Simulation summary

Ti9SnO20 [C2/m, No. 12] | r2SCAN with independent particles and HSE06's gap, where absorption reaches 1 per μm (remark: by direct transitions alone, 0.55 eV above the indirect gap) | photon energy at α = 1 × 10⁴ cm⁻¹: 4.07 eV
xenotime-type LuAsO4, gap: HSE06, wavelength: 355, thickness: 500 | r2SCAN with independent particles and HSE06's gap, where absorption reaches 1 per μm | photon energy at α = 1 × 10⁴ cm⁻¹: 6.29 eV
CuFeO3 [C2/m, No. 12], gap: HSE06, wavelength: 193, thickness: 500 | r2SCAN+U with independent particles and HSE06's gap, where absorption reaches 1 per μm (remark: by direct transitions alone, 0.09 eV above the indirect gap) | photon energy at α = 1 × 10⁴ cm⁻¹: 1.48 eV
CuSbS3 [P21/c, No. 14] | r2SCAN+rVV10 with independent particles and HSE06's gap, where absorption reaches 1 per μm (remark: by direct transitions alone, 0.15 eV above the indirect gap) | photon energy at α = 1 × 10⁴ cm⁻¹: 1.88 eV
SrBi4Ti4O15 [I4/mmm] | r2SCAN with independent particles and HSE06's gap, where absorption reaches 1 per μm (remark: by direct transitions alone, 1.02 eV above the indirect gap) | photon energy at α = 1 × 10⁴ cm⁻¹: 3.93 eV
gamma-Si3N4 | r2SCAN with independent particles and HSE06's gap, where absorption reaches 1 per μm (remark: 1.14 eV above the gap) | photon energy at α = 1 × 10⁴ cm⁻¹: 5.93 eV
Pb5Bi2Te8 [P-3m1, No. 164], gap: own, wavelength: 589, thickness: 500 | r2SCAN with independent particles and r2SCANh's gap, where absorption reaches 1 per μm | photon energy at α = 1 × 10⁴ cm⁻¹: 1.40 eV
CaAg2SiSe4 [I222, No. 23], gap: own, wavelength: 589, thickness: 500 | r2SCAN with independent particles and r2SCANh's gap, where absorption reaches 1 per μm (remark: by direct transitions alone, 1.52 eV above the indirect gap) | photon energy at α = 1 × 10⁴ cm⁻¹: 2.54 eV
ThTe2I2 [C2/m, No. 12] | r2SCAN with independent particles and HSE06's gap, where absorption reaches 1 per μm (remark: by direct transitions alone, 0.60 eV above the indirect gap) | photon energy at α = 1 × 10⁴ cm⁻¹: 1.84 eV
Mg2RuH6 [Fm-3m, No. 225] | r2SCAN with independent particles and HSE06's gap, where absorption reaches 1 per μm (remark: 0.88 eV above the gap) | photon energy at α = 1 × 10⁴ cm⁻¹: 5.42 eV
HfSiO4 [I41/amd] | r2SCAN with independent particles and HSE06's gap, where absorption reaches 1 per μm (remark: by direct transitions alone, 0.37 eV above the indirect gap) | photon energy at α = 1 × 10⁴ cm⁻¹: 7.61 eV
KCuS [Pnma, No. 62], gap: HSE06, wavelength: 589, thickness: 500 | r2SCAN+rVV10 with independent particles and HSE06's gap, where absorption reaches 1 per μm (remark: by direct transitions alone, 0.04 eV above the indirect gap) | photon energy at α = 1 × 10⁴ cm⁻¹: 2.98 eV
Ca4TiSn3Si4O20 [P-1, No. 2], gap: HSE06, wavelength: 589, thickness: 500 | r2SCAN with independent particles and HSE06's gap, where absorption reaches 1 per μm (remark: 0.32 eV above the gap) | photon energy at α = 1 × 10⁴ cm⁻¹: 5.52 eV
Cu2BeSiTe4 [I-4] | r2SCAN with independent particles and HSE06's gap, where absorption reaches 1 per μm (remark: by direct transitions alone, 0.46 eV above the indirect gap) | photon energy at α = 1 × 10⁴ cm⁻¹: 1.81 eV
ordered GeTe0.25Se0.75 [Pmn21, No. 31] | r2SCAN+rVV10 with independent particles and HSE06's gap, where absorption reaches 1 per μm (remark: by direct transitions alone, 0.10 eV above the indirect gap) | photon energy at α = 1 × 10⁴ cm⁻¹: 0.99 eV
B4C [Cm, No. 8] | r2SCAN+rVV10 with independent particles and HSE06's gap, where absorption reaches 1 per μm (remark: by direct transitions alone, 0.68 eV above the indirect gap) | photon energy at α = 1 × 10⁴ cm⁻¹: 4.47 eV